Calculations on Mg2NbN3 (C2/m, #12) with hybrid DFT (HSE06) yield a calculated minimum vertical gap between the valence and conduction bands of 2.23 eV, a density ρ of 4.92 g/cm3 and an energy above the lowest-energy combination of other phases of 18 meV/atom.
With hybrid DFT (HSE06), we obtain for Li4Sc2P3Cl (P-3m1, #164) a calculated minimum vertical gap between the valence and conduction bands of 0.99 eV.
Calculations on BaPdZrSe3 (Cmcm, #63) with hybrid DFT (HSE06) yield a calculated minimum vertical gap between the valence and conduction bands of 0.25 eV.
With DFT (r2SCAN), we obtain for barytocalcite BaCa(CO3)2 a calculated minimum vertical gap between the valence and conduction bands of 5.44 eV.
Calculations on NaSr3TaO6 (R-3c, #167) with DFT (r2SCAN) yield a calculated minimum vertical gap between the valence and conduction bands of 4.40 eV.
Calculations on Cs4MgCdSe4 (I222, #23) with hybrid DFT (HSE06) yield a calculated minimum vertical gap between the valence and conduction bands of 3.34 eV.
Calculations on ZnBe2Pt2S5 (Imm2) with HSEsol yield a calculated minimum vertical gap between the valence and conduction bands of 2.52 eV, a density ρ of 6.29 g/cm3 and an energy above the lowest-energy combination of other phases of 37 meV/atom.
With hybrid DFT (HSE06), we obtain for AgInZr2S6 (P-31m, #162) a calculated minimum vertical gap between the valence and conduction bands of 1.98 eV, a density ρ of 4.29 g/cm3 and an energy above the lowest-energy combination of other phases of 86 meV/atom.
Calculations on Ca3Lu2C7 (I4/mmm) with hybrid DFT (HSE06) yield a calculated minimum vertical gap between the valence and conduction bands of 0.17 eV.
With hybrid DFT (HSE06), we obtain for K2BeSnTe4 (I-42m, #121) a calculated minimum vertical gap between the valence and conduction bands of 1.68 eV.
Calculations on LaZn3As3 (P6_3/mmc, #194) with hybrid DFT (HSE06) yield a calculated minimum vertical gap between the valence and conduction bands of 1.25 eV.
With DFT (r2SCAN), we obtain for RbPt2S3 (R-3m, #166) a calculated minimum vertical gap between the valence and conduction bands of 1.46 eV.
Calculations on LiAlS2 (Pna2_1, #33) with hybrid DFT (HSE06) yield a calculated minimum vertical gap between the valence and conduction bands of 5.38 eV.
Calculations on UO2Cl2 (Pnma, #62) with hybrid DFT (HSE06) yield a calculated minimum vertical gap between the valence and conduction bands of 3.43 eV.
With HSE06+D3, we obtain for C4H2S4 (P1) a calculated minimum vertical gap between the valence and conduction bands of 1.62 eV and a density ρ of 1.93 g/cm3.
With hybrid DFT (HSE06), we obtain for Sc3SeBr7 (P3m1, #156) a calculated minimum vertical gap between the valence and conduction bands of 3.45 eV.